Simulation summary

Compound & Space group & System & Method & Magnetic moment per atom [Bohr magnetons per atom] & experiment \\
\hline
rhombohedral MnO2Pd & R-3m, rhombohedral & lattice fixed to that of PdCoO2 & PBEsol+SOC & 0.53 & - \\
rhombohedral F6NiPt & R-3, rhombohedral & (10-10) biaxial strain, ε = +0.75% & PBEsol+U & 0.25 & unstrained F6NiPt (LiSbF6 type, R-3): saturation moment per atom 0.136 μB (4.2 K, magnetization vs 1/H) \\
cubic BiFeO6PbSr & F-43m, cubic & lattice fixed to that of SrPbFeNbO6 & OFR2 & 0.29 & - \\
orthorhombic FeIr3 & Fmmm, orthorhombic & - & mBEEF & 0.85 & - \\
orthorhombic Cr2GaInO8 & Imm2, orthorhombic & lattice fixed to that of Mo2InGaO8 & r²SCAN+rVV10 & 0.17 & - \\
Cu2Sb-type MnAlGe & P4/nmm & at 5 GPa & PBEsol & 0.58 & MnAlGe (Cu2Sb type, P4/nmm) at ambient pressure: saturation moment per atom 0.567 μB \\
tetragonal Co2Si2Y & I4/mmm, tetragonal & lattice fixed to that of YAu2Si2 & WC & 0.23 & - \\
monoclinic O4Rb4Ru & C2/m, monoclinic & +2.25% [100]/[010] shear strain & WC & 0.22 & - \\
HfMn3P2 & I4mm & on the lattice of HfTi3P2 & PBEsol & 1.23 & - \\
HfVSe4 & P2/m & - & r²SCAN+D3(BJ)+SOC & 0.19 & - \\
hexagonal CoRu2 & P63/mmc, hexagonal & lattice fixed to that of Fe2Co & optPBE-vdW & 0.31 & - \\
Fe3ZnC & Pm-3m & - & PBEsol & 0.80 & - \\